Calculated properties

crystal & symmetry & system & theory & result & experiment \\
\hline
Th$_2$Ag & I4/mcm & - & PET-OMat-S (machine-learned potential) & lowest optical phonon at the zone centre (negative if imaginary) 47.33 cm⁻¹ & - \\
SbNbO$_4$ & P$\bar{1}$ & on the lattice of AsNbO4 & PBEsol & lowest optical phonon at the zone centre (negative if imaginary) 53.24 cm⁻¹; mean electronic relative permittivity 6.157; long-wavelength refractive index (mean over directions) 2.481 & unstrained SbNbO4 (stibiocolumbite, Pna21): refractive index = 2.42 (at 589 nm, least principal value) \\
ScTl$_2$GaSe$_4$ & P2/m & - & PET-OMat-S (machine-learned potential) & lowest optical phonon at the zone centre (negative if imaginary) -29.19 cm⁻¹ & - \\
CdHgS2 & P-4m2 & - & MACE-MPA-0 (machine-learned potential) & lowest optical phonon at the zone centre (negative if imaginary) 33.34 cm⁻¹ & - \\
KAsCO & R3m & - & SevenNet-0 (machine-learned potential) & lowest optical phonon at the zone centre (negative if imaginary) -27.36 cm⁻¹ & - \\
molybdenum diselenide & - & free-standing 2D crystal, +1% uniaxial strain along a shortest lattice vector & Stillinger-Weber (force field) & lowest optical phonon at the zone centre (negative if imaginary) 166.5 cm⁻¹ & - \\
PbZnSeTe & P3m1 & - & SevenNet-l3i5 (machine-learned potential) & lowest optical phonon at the zone centre (negative if imaginary) 19.71 cm⁻¹ & - \\
MgZnO$_2$ & P$\bar{4}$m2 & +1.8% shear strain between [110] and [001] & PET-OMat-S (machine-learned potential) & lowest optical phonon at the zone centre (negative if imaginary) 110.3 cm⁻¹ & - \\
Nb$_3$V$_3$As$_2$ & R32 & - & SevenNet-l3i5 (machine-learned potential) & lowest optical phonon at the zone centre (negative if imaginary) 126.5 cm⁻¹ & - \\
KLaZr2O6 & P4/mmm & - & r2SCAN & lowest optical phonon at the zone centre (negative if imaginary) -71.38 cm⁻¹ & - \\
cubic perovskite cesium calcium chloride & Pm$\bar{3}$m & -3% biaxial strain in the (110) plane & PET-MAD-S 1.6+D3(BJ) (machine-learned potential) & lowest optical phonon at the zone centre (negative if imaginary) 48.78 cm⁻¹ & - \\
LiNbO2 & P63/mmc & -0.5% biaxial strain in the (11-20) plane & PBEsol & lowest optical phonon at the zone centre (negative if imaginary) 72.45 cm⁻¹; mean electronic relative permittivity 8.553; long-wavelength refractive index (mean over directions) 2.925 & - \\